Simulation summary

DSH gives the beryllium zinc oxide BeZn₂O₃ (space group Imm2) a computed E_gap of 5.01 eV. rSCAN predicts that KHS (space group P2₁/m) has a computed E_gap of 3.75 eV.